Calculated properties

interstitial O near the interface of amorphous Al2O3 on amorphous SiO2, 0.7 Å into the amorphous SiO2 from interface 2, bonded to 1 Al + 1 Si at charge +1, bonded to 1 Al + 1 Si at charge -2 by HSE06 (remark: one site in one model; the defect moves or rebonds away from this site; its depth differs with its charge; this method missed its lab check) => transition level above valence band of amorphous Al2O3 (0/-1) 1.86 eV, transition level below conduction band of amorphous Al2O3 (0/-1) 3.58 eV, transition level above valence band of amorphous SiO2 (0/-1) 2.34 eV, transition level below conduction band of amorphous SiO2 (0/-1) 5.13 eV, transition level above valence band of amorphous Al2O3 (-1/-2) 2.12 eV, transition level below conduction band of amorphous Al2O3 (-1/-2) 3.31 eV